First-principles data

Calculations on Ge2Sb2Se5 in Cm (+1.6% biaxial strain in the (010) plane) with DFT (r2SCAN) yield a longest distance from Ge to its first shell of neighbours of 3.399 Å and a strain normal to the (010) plane of -0.107 %.